Task: estimate the DD-r2SCAN result for a nearest-neighbor Be_Ga–Fᵢ pair in wurtzite gallium nitride (in its lowest form at each charge) (remark: the pair may not be bound; not checked against measurements).
Answer: relaxation volume for q = -2, EF at the VBM 5.7 Å^3, ΔV_rel (q = -2, EF = EC) -6.4 Å^3, rate of change of the formation energy with equibiaxial tensile strain in (001), charge -2, Fermi level at the top of the valence band 75 meV/%, strain derivative of the defect formation energy for uniaxial stress along [100] (tensile strain positive), charge state -2, EF at the VBM, minimum over defect orientations 12 meV/% and maximum strain derivative of the defect formation energy over orientations, uniaxial tension along [100], charge state -2, Fermi level at the VBM 32 meV/%

Q: What does binary-encounter-Bethe (BEB) theory on Hartree-Fock orbitals with an ωB97M-V threshold give for gaseous RuH(CO) (name: carbonylhydridoruthenium) (remark: not checked against measurements)?
A: The total electron impact ionisation cross-section at 10 eV is 0.185 Å².

Q: What does DD-PBE0 on HSE06 geometries give for a nearest-neighbor F_O–N_O pair in θ-aluminum oxide (charge -1, spin 1/2, on the O site with 3 Al at a mean 1.83 Å and the O site with 4 Al at a mean 1.93 Å, about C1 symmetry, nucleus: Al with 6 O at 1.78 to 2.04 Å, 3.23 Å from the atom with the most spin) (remark: this charge is never the stable one)?
A: The ²⁷Al quadrupolar coupling constant is -8.89 MHz and the net unpaired spin inside the atomic Voronoi polyhedron is 0.014 electrons.

Q: What does r2SCAN ΔSCF on r2SCAN+rVV10 geometries give for a C atom (bonded to O and W; one of 6 alike) of intact adsorbed W(CO)6 on OH-terminated m-ZrO₂(1̄11) (4.5 bridging OH nm⁻²) (coverage 0.75 per nm²) (remark: its lab check passed, but had no case like this; less sure, as electrons probably drifted into a level that the hole pulls down)?
A: The C 1s binding energy (referenced to the vacuum level of the adsorbate-free surface, calibrated to one measured line) is 292.77 eV.

Task: estimate the PBEsol on r2SCAN geometries result for Pt_Sc in ScAl in Pm3̄m (remark: not checked against measurements; may not be converged with the cell's size).
Answer: Pt impurity formation energy, referenced to bulk Pt and bulk Sc -0.65 eV

Task: estimate the PBEsol on HSE06 geometries result for Mo_Ge in rutile germania (charge 0, spin 1, about D2h symmetry, nucleus: Ge with 6 O at 1.86 to 1.91 Å, 3.47 Å from the atom with the most spin, mean of 4 alike).
Answer: ⁷³Ge NQCC (eQV_zz/h) 17.2 MHz and net unpaired spin inside the atomic Voronoi polyhedron 0.008 electrons

Task: estimate the RPBE on r2SCAN geometries result for indium diffusing by the vacancy mechanism in divanadium nitride in P3̄1m (on V's site, paired with a vacancy of V, rich limits set by the pure elements or spontaneous vacancies, ignoring other compounds) (remark: the same calculation in r2SCAN missed its lab check; diffusion in real samples may be far faster).
Answer: Ea for diffusion, equilibrium cv, V-rich 4.65 eV and Ea for diffusion, equilibrium cv, N-rich 3.37 eV

Task: estimate the r2SCAN molecular dynamics result for the phosphorus recoil atom in gallium phosphide in F4̄3m (bonded to 4 Ga, 144-atom cell at 0 K, kicked about 3° off [111], 68° from pointing at a bonded neighbour, on a line that passes 2.0 Å from the Ga atom 4.0 Å ahead) (remark: not checked against measurements; from the kinematics of one head-on collision with a free atom).
Answer: threshold Xe ion energy for any lasting displacement damage 18.5 eV and E_min of electrons to transfer Ed (any surviving defect) 141 keV

Task: estimate the rev-vdW-DF2//r2SCAN+rVV10 result for the reaction Zr* + 4 F* + Ga(NMe2)3(g) → Zr vacancy + ZrF3(NMe2)(g) + GaF(NMe2)2(g) at a top Zr atom (originally bonded to 6 F; already out on the surface, 6.4 Å from its lattice site) on fluorinated (1̄11) facet of m-ZrO₂ carrying 18.0 F per square nanometre (in a rebuilt form of the surface, 1.33 nm² cell) (remark: r2SCAN+rVV10 missed its lab check on which materials etch; the surface has many rebuilt forms, and lower ones may exist; the surface is metastable, as it has a lower form).
Answer: overall energy of reaction per atom etched 2.40 eV

Q: What does DD-RSH-CAM give for Mn_Al in Al₄Sb₃As in P4̄3m (an ordered alloy) (remark: this method missed its lab check)?
A: The highest thermodynamically stable charge state is 0.00 e and the minimum stable charge state is -1 e.

Task: estimate the r2SCAN+rVV10 result for the band of the Hf-O stretch of OH bonded to Hf (3 modes per cell) on (1̄11) facet of monoclinic HfO₂ hydroxylated to 2.3 terminal and 2.3 bridging OH sites per nm² (1.3 nm² cell).
Answer: mean length of the bonds involved in the stretch 2.036 Å and axial component of the bond's Cartesian interatomic force constant 12.6 eV/Å²

Q: What does r2SCAN+rVV10//rev-vdW-DF2 give for the reaction O2* → 2 O* on Si-terminated HfSi(210) (axes b < c < a) (remark: the same calculation in rev-vdW-DF2 missed its lab check; it probably has a faster way to split; the saddle is mainly another motion than the bond's breaking)?
A: The forward barrier Ea,fwd, referenced to the adsorbed reactant is 0.09 eV and the saddle-point energy with respect to the gaseous reactant is -2.66 eV.

Q: What does DFT-HSE06 give for a nearest-neighbor As_Si–B_C pair in 4H-silicon carbide (4H polytype, charge +1, spin 1/2, on the quasi-cubic site of C and the quasi-cubic site of Si, about C1 symmetry, nucleus: Si with 3 C at 1.88 to 1.89 Å and 1 B at 1.93 Å, 1.93 Å from the atom with the most spin) (remark: probably depends on the cell's size; the isotropic part lacks core polarization)?
A: The eigenvalue of A(²⁹Si) closest to zero is 18.3 MHz, the median-magnitude eigenvalue of A(²⁹Si) is 18.5 MHz and the ²⁹Si A-tensor eigenvalue of greatest magnitude is 19.4 MHz.

Task: estimate the LAK on r2SCAN+rVV10 geometries result for 2H-WSe₂:Sb (P63/mmc, [Sb] = 6.7×10²⁰ cm⁻³, 2.08% of Se sites) (bulk layered crystal, periodic array of neutral dopants, at the undoped r2SCAN+rVV10 lattice, no spin-orbit coupling) (remark: not checked against measurements; the sampled k-points may miss some valleys).
Answer: distance of EF below the VB edge (undoped host, equal number of holes, jellium countercharge) 0.302 eV

Task: estimate the DFT-r2SCAN result for a-In-Hf-Zn-O (In:Hf:Zn = 3:1:2) containing an H_i defect (charge -1, with H bonded to Zn at 1.68 Å, Zn at 1.80 Å, In at 2.17 Å, and 2.51 Å from the nearest O) (remark: a learned potential made the glass; this method's wavenumbers just missed their lab check).
Answer: wavenumber of the stiffest harmonic H mode 1430 1/cm and QTAIM charge of H -0.47 e

Q: What does r2SCAN+rVV10 give for the etch step (*Ge)2GeI2 + I2(g) → (*Ge)GeI3 + *GeI (I2 breaking the Ge-Ge back bond; once the site has reacted with 1 HI) on Ge(111), with one H on each top Ge atom (1.25 nm² cell) (remark: other bonds change too)?
A: The change in zero-point energy from the adsorbed state to the transition state is -0.03 eV and the zero-point correction to the apparent activation barrier, measured from the separated reactants is -0.01 eV.